First-principles data

Formula	Space group	System	Method	γ_surf [J m⁻²]
BaMgSi (100)	P4/nmm, tetragonal	9.2 Å slab	r2SCAN meta-GGA	0.81